{"formula": "Ga4PAsSb2", "sg": "Pmm2", "xc": "r²SCAN", "formation energy per atom [eV per atom]": -0.30}
{"formula": "Ag2GaBS4", "sg": "I-4", "xc": "HSE", "formation energy per atom [eV per atom]": -0.49}
{"formula": "ZrNi2P2", "sg": "P-3m1", "xc": "r²SCAN", "formation energy per atom [eV per atom]": -1.00}
{"formula": "trigonal Hg4S3Te", "sg": "P3m1, No. 156", "xc": "GGA-PBEsol", "formation energy per atom [eV per atom]": -0.15}
{"formula": "Ga3Sb2As", "sg": "P-1", "xc": "r²SCAN", "formation energy per atom [eV per atom]": -0.19}
{"formula": "hexagonal BaCaPH", "sg": "P63mc, No. 186", "xc": "GGA-PBEsol", "formation energy per atom [eV per atom]": -0.91}
{"formula": "Sn2S3Se", "sg": "Pmn21", "xc": "r²SCAN+D3(BJ)", "formation energy per atom [eV per atom]": -0.55}
{"formula": "tetragonal YHfAl", "sg": "P4/nmm, No. 129", "xc": "OFR2", "formation energy per atom [eV per atom]": -0.27}
{"formula": "orthorhombic Co2PdNi3As3", "sg": "Amm2, No. 38", "xc": "GGA-PBEsol", "formation energy per atom [eV per atom]": -0.26}
{"formula": "tetragonal La2PdGa", "sg": "P4/mmm, No. 123", "xc": "WC", "formation energy per atom [eV per atom]": -0.62}
{"formula": "rhombohedral LuFClI", "sg": "R3m, No. 160", "xc": "PBEsol+D3(BJ)", "formation energy per atom [eV per atom]": -2.79}
{"formula": "trigonal Mn8SeTe7", "sg": "P3m1, No. 156", "xc": "r²SCAN", "remark": "not the ground state", "formation energy per atom [eV per atom]": -0.59}
{"formula": "orthorhombic SrNiPtZn2", "sg": "Cmcm, No. 63", "xc": "AM05", "formation energy per atom [eV per atom]": -0.36}
{"formula": "monoclinic Hf2TiSe6", "sg": "C2/m, No. 12", "xc": "rVV10", "formation energy per atom [eV per atom]": -1.20}
{"formula": "monoclinic Y4Se3STe2", "sg": "C2, No. 5", "xc": "r²SCAN", "formation energy per atom [eV per atom]": -2.08}
{"formula": "Fr2Mn2Br5Cl", "sg": "Amm2", "xc": "r²SCAN", "remark": "not the ground state", "formation energy per atom [eV per atom]": -1.75}